Na3Ca3AlP4 (P63mc) by DFT (r2SCAN) -> magnetic moment 0.00 Bohr magnetons per atom